alpha-quartz O2Si (P3_221, trigonal), Au-for-Si substitution (AuSi), spin magnetic moments of 0 and 1 μB in charge states -1 and -2, respectively by HSE (remark: a lower electronic state was found; such energies were too low in their lab check) -> vertical absorption energy for exciting an electron from the defect at charge -2 to the conduction band 3.87 eV, vertical photoluminescence energy for hole capture at charge -2 3.95 eV
InGaZnO4 in the amorphous phase, Zn atom (bonded to 4 O; 2.67 Å from the defect) at interstitial H (charge +1; as a hydroxyl; nearest metals Zn at 2.3 Å, Zn at 2.6 Å, Zn at 2.6 Å, Zn at 2.7 Å and Ga at 2.8 Å) by r²SCAN (remark: not checked against measurements; a learned potential made the glass; without the cell's charged background, about 0.2 eV higher per unit of positive charge; with the core hole its sign may differ) -> initial-state zinc 1s core-electron binding energy minus its mean value in the film without defects -0.42 eV, initial-state zinc 1s core-electron binding energy minus that of the same atom without the defect -0.06 eV